First-principles data

With DFT-HSE06, we obtain for monoclinic Li5CuO4 [No. 12] an a-axis lattice constant of 4.604 Å, a b lattice parameter of 9.147 Å, a length of lattice vector c of 4.589 Å, a density ρ of 2.886 g/cm3, a mean nearest-neighbour distance of 1.883 Å and a cell angle beta (conventional cell) of 105.0 deg.
Calculations on Zr substituting for Cr in TaCr2 [Fd-3m] (1 in 16) with DFT-r2SCAN yield an a-axis lattice constant of 6.965 Å, a ⟨dNN⟩ (dopant site, 6-fold coordination) of 2.575 Å and a change in average atomic volume of 3.130 %.
With DFT-PBEsol, we obtain for cubic WCrFeAl [No. 216] an a-axis lattice constant of 5.862 Å, a density ρ of 10.51 g/cm3, a mean nearest-neighbour distance of 2.539 Å and a minimum distance between any two atoms of 2.539 Å.
With DFT-r2SCAN, we obtain for cubic Pt7Ge [No. 225] an a-axis lattice constant of 7.875 Å.